According to r2SCAN molecular dynamics, one impact of a neutral 5 eV H atom on bare W(110) (incident along the normal, aimed at a point 0.1 Å from the highest W atom, on a line that passes 0.10 Å from W at the top and 1.48 Å from W 2.1 Å below the top, slab at 0 K, depths below the host's highest atom, negative above it) (remark: one trajectory, not a mean; leaves out the loss to the electrons, which may be larger) has a nearest-neighbor distance of the projectile at t = 0.3 fs of 2.86 angstrom, a nearest-neighbor distance of the projectile at t = 2.2 fs of 2.23 angstrom, a nearest-neighbor distance of the projectile at t = 3.9 fs of 1.59 angstrom, a nearest-neighbor distance of the projectile at t = 5.9 fs of 1.09 angstrom, a nearest-neighbor distance of the projectile at t = 6.8 fs of 1.23 angstrom and a nearest-neighbor distance of the projectile at t = 8.7 fs of 1.89 angstrom.

According to r2SCAN molecular dynamics, one impact of a neutral 6.8 eV Xe atom on bare Pt(111) (incident at 45° from the normal, on a line that passes 1.53 Å from Pt at the top and 1.54 Å from Pt at the top, slab at 0 K, depths below the host's highest atom, negative above it) (remark: one trajectory, not a mean) has a nearest-neighbor distance of the projectile at t = 1.3 fs of 4.46 angstrom, a nearest-neighbor distance of the projectile at t = 24 fs of 4.01 angstrom, a nearest-neighbor distance of the projectile at t = 44.4 fs of 3.68 angstrom, a nearest-neighbor distance of the projectile at t = 64.9 fs of 3.28 angstrom, a nearest-neighbor distance of the projectile at t = 85.6 fs of 2.73 angstrom and a nearest-neighbor distance of the projectile at t = 107.6 fs of 2.29 angstrom.

According to r2SCAN molecular dynamics, one impact of a neutral 25 eV He atom on Si(100)-(2×1), with one H on each dimer atom (incident along the normal, on a line that passes 1.92 Å from Si 1.2 Å below the top and 0.14 Å from Si 2.5 Å below the top, slab at 0 K, depths below the host's highest atom, negative above it) (remark: the pseudopotentials make the closest collision's repulsion too low; one trajectory, not a mean) has a nearest-neighbor distance of the projectile at t = 12.1 fs of 0.92 angstrom, a nearest-neighbor distance of the projectile at t = 13.1 fs of 0.81 angstrom, a nearest-neighbor distance of the projectile at t = 18.8 fs of 2.08 angstrom, a nearest-neighbor distance of the projectile at t = 23.6 fs of 2.17 angstrom, a nearest-neighbor distance of the projectile at t = 30.8 fs of 2.08 angstrom and a nearest-neighbor distance of the projectile at t = 35.6 fs of 2.90 angstrom.

According to r2SCAN molecular dynamics, one impact of a neutral 25 eV H atom on pristine (-111) facet of m-HfO2 (incidence along the surface normal, impact parameter 0.80 Å with respect to O at 1.2 Å depth and 1.59 Å with respect to Hf at 1.2 Å depth, surface temperature 0 K, depth counted downward from the top host atom) (remark: one trajectory, not a mean) has a nearest-neighbor distance of the projectile at t = 0.1 fs of 3.15 angstrom, a nearest-neighbor distance of the projectile at t = 1 fs of 2.76 angstrom, a nearest-neighbor distance of the projectile at t = 1.9 fs of 2.22 angstrom, a nearest-neighbor distance of the projectile at t = 2.9 fs of 1.65 angstrom, a nearest-neighbor distance of the projectile at t = 3.8 fs of 1.14 angstrom and a nearest-neighbor distance of the projectile at t = 4.7 fs of 0.83 angstrom.